Crystal, Symmetry, Theory, Density [g/cm³], Energy above competing phases [meV/atom]
monoclinic TbCl2F, C2/c, rev-vdW-DF2, 5.02, 8